Calculated properties

DFT (PBE) predicts that Ni₉Y₄Ge₅ (No. 166) has a largest spin moment on one atom of 0.000 μB.
DFT (PBE) predicts that MnHgTe₂ (No. 160) (remark: not the ground state) has a largest spin moment on one atom of 4.282 μB.